Simulation summary

RbNaCoMnSe3 [C2/m]
functional: HSE06
highest magnetic moment on any atom: 4.30 Bohr magnetons
saturation magnetization: 0.00 T
magnetic energy difference ΔE = E_other − E_FM (lowest-energy other order): -109 meV per magnetic atom

terbium osmium oxide Tb6OsO12 [R-3]
functional: r²SCAN
remark: 4f moments left out; the magnetic order is undecided
highest magnetic moment on any atom: 0.91 Bohr magnetons
saturation magnetization: 0.09 T
magnetic energy difference ΔE = E_other − E_FM (lowest-energy other order): 0.0 meV per magnetic atom

SrFe4Si2P2 [P4/nmm]
functional: r²SCAN
highest magnetic moment on any atom: 2.43 Bohr magnetons
saturation magnetization: 0.00 T
modulus of the electron spin polarization P(E_F): 0.00 %
magnetic energy difference ΔE = E_other − E_FM (lowest-energy other order): -163 meV per magnetic atom

titanium ruthenium oxide TiRu2O7 [P21/c]
functional: r²SCAN+rVV10
highest magnetic moment on any atom: 1.23 Bohr magnetons
saturation magnetization: 0.00 T

Sr4CaTi4VN10 [P21/m]
functional: r²SCAN
highest magnetic moment on any atom: 0.50 Bohr magnetons
saturation magnetization: 0.00 T
modulus of the electron spin polarization P(E_F): 0.00 %
magnetic energy difference ΔE = E_other − E_FM (lowest-energy other order): -25 meV per magnetic atom

Ru2SiO6 [P42/mnm]
functional: r²SCAN
highest magnetic moment on any atom: 0.94 Bohr magnetons
saturation magnetization: 0.00 T
magnetic energy difference ΔE = E_other − E_FM (lowest-energy other order): -92 meV per magnetic atom

silver iridium tungsten oxide Ag2IrWO6 [P-1]
functional: r²SCAN
remark: the magnetic order is undecided
highest magnetic moment on any atom: 0.16 Bohr magnetons
saturation magnetization: 0.02 T
modulus of the electron spin polarization P(E_F): 25 %
magnetic energy difference ΔE = E_other − E_FM (lowest-energy other order): -3 meV per magnetic atom

lithium bismuth osmium oxide LiBi2OsO6 [R3]
functional: HSE06
highest magnetic moment on any atom: 1.37 Bohr magnetons
saturation magnetization: 0.00 T
magnetic energy difference ΔE = E_other − E_FM (lowest-energy other order): -29 meV per magnetic atom

Cs7KTl4Mn4Br8Cl16 [C2]
functional: r²SCAN+rVV10
highest magnetic moment on any atom: 4.28 Bohr magnetons
saturation magnetization: 0.00 T
magnetic energy difference ΔE = E_other − E_FM (lowest-energy other order): -32 meV per magnetic atom

intermetallic Mn2Ga [I4/mmm]
functional: r²SCAN
highest magnetic moment on any atom: 3.68 Bohr magnetons
saturation magnetization: 0.00 T
modulus of the electron spin polarization P(E_F): 0.00 %
magnetic energy difference ΔE = E_other − E_FM (lowest-energy other order): -23 meV per magnetic atom
lab value: Mn2Ga (phase not stated): saturation magnetisation 0.59 T (298 K)

iron cobalt nickel silicide FeCo3Ni4Si4 [P63/mmc]
functional: r²SCAN
remark: the magnetic order is undecided
highest magnetic moment on any atom: 2.65 Bohr magnetons
saturation magnetization: 0.53 T
modulus of the electron spin polarization P(E_F): 32 %
magnetic energy difference ΔE = E_other − E_FM (lowest-energy other order): 1 meV per magnetic atom

L21 Rh2MnAl
functional: r²SCAN
highest magnetic moment on any atom: 3.88 Bohr magnetons
saturation magnetization: 0.00 T
modulus of the electron spin polarization P(E_F): 0.00 %
magnetic energy difference ΔE = E_other − E_FM (lowest-energy other order): -20.2 meV per magnetic atom

Ag4RuO5 [P4/mbm]
functional: r²SCAN
highest magnetic moment on any atom: 0.98 Bohr magnetons
saturation magnetization: 0.00 T
modulus of the electron spin polarization P(E_F): 0.00 %
magnetic energy difference ΔE = E_other − E_FM (lowest-energy other order): -97.7 meV per magnetic atom

Y2CoSnO6 [Pmc21]
functional: r²SCAN+U+rVV10
highest magnetic moment on any atom: 2.51 Bohr magnetons
saturation magnetization: 0.00 T
magnetic energy difference ΔE = E_other − E_FM (lowest-energy other order): -12 meV per magnetic atom

NaRuO2F2 [P-421m]
functional: r²SCAN
highest magnetic moment on any atom: 1.18 Bohr magnetons
saturation magnetization: 0.00 T
magnetic energy difference ΔE = E_other − E_FM (lowest-energy other order): -224 meV per magnetic atom

intermetallic LaV2Cu2 [Pmmm]
functional: r²SCAN
highest magnetic moment on any atom: 1.72 Bohr magnetons
saturation magnetization: 0.00 T
modulus of the electron spin polarization P(E_F): 0.00 %

Y7B [R-3m]
functional: r²SCAN
remark: the magnetic order is undecided
highest magnetic moment on any atom: 0.42 Bohr magnetons
saturation magnetization: 0.20 T
modulus of the electron spin polarization P(E_F): 4 %
magnetic energy difference ΔE = E_other − E_FM (lowest-energy other order): 0.0 meV per magnetic atom

intermetallic HfV2 [I41/amd]
functional: r²SCAN
highest magnetic moment on any atom: 1.07 Bohr magnetons
saturation magnetization: 0.00 T
modulus of the electron spin polarization P(E_F): 0.00 %
magnetic energy difference ΔE = E_other − E_FM (lowest-energy other order): -21 meV per magnetic atom

TaFe2Rh [P4/mmm]
functional: r²SCAN
remark: the magnetic order is undecided
highest magnetic moment on any atom: 2.98 Bohr magnetons
saturation magnetization: 1.08 T
modulus of the electron spin polarization P(E_F): 22 %
magnetic energy difference ΔE = E_other − E_FM (lowest-energy other order): 0.0 meV per magnetic atom

YCoHfN3 [Pnma]
functional: r²SCAN
remark: the magnetic order is undecided
highest magnetic moment on any atom: 0.93 Bohr magnetons
saturation magnetization: 0.00 T
modulus of the electron spin polarization P(E_F): 0.00 %
magnetic energy difference ΔE = E_other − E_FM (lowest-energy other order): 0.0 meV per magnetic atom

Co2ClF3 [C2/m]
functional: r²SCAN+U+rVV10
highest magnetic moment on any atom: 2.65 Bohr magnetons
saturation magnetization: 0.07 T
magnetic energy difference ΔE = E_other − E_FM (lowest-energy other order): -8 meV per magnetic atom

Y2IrO5 [P-4m2]
functional: r²SCAN
remark: the magnetic order is undecided
highest magnetic moment on any atom: 0.53 Bohr magnetons
saturation magnetization: 0.11 T
modulus of the electron spin polarization P(E_F): 99 %
magnetic energy difference ΔE = E_other − E_FM (lowest-energy other order): 0.0 meV per magnetic atom

K2ReCl2F4 [R-3]
functional: r²SCAN
remark: the magnetic order is undecided
highest magnetic moment on any atom: 1.82 Bohr magnetons
saturation magnetization: 0.07 T
magnetic energy difference ΔE = E_other − E_FM (lowest-energy other order): -3 meV per magnetic atom

niobium iron antimonide Nb7Fe8Sb8 [F-43m]
functional: r²SCAN
highest magnetic moment on any atom: 1.62 Bohr magnetons
saturation magnetization: 0.00 T
modulus of the electron spin polarization P(E_F): 0.00 %
magnetic energy difference ΔE = E_other − E_FM (lowest-energy other order): -18 meV per magnetic atom